Computed values

crystal; case; method; remark; energy released on trapping interstitial hydrogen from 7.2 Å inside the germanium (positive if bound, Fermi energy at the germanium valence band top) [eV]; energy gained on trapping H from an interstitial site 7.2 Å deep in the Ge with E_F at Ge midgap [eV]; binding energy with respect to the hydrogen interstitial 7.2 Å deep in the germanium (positive when bound) for a Fermi level at the germanium conduction band edge [eV]
Ge dangling bond (backed by three Ge) with added H near the interface of nitrided GeO2 on Ge(001); 0.9 Å from interface 1 on the Ge side; HSE06; "one site in one model; a lower structure may be missing; not checked against measurements"; 1.99; 1.99; 1.35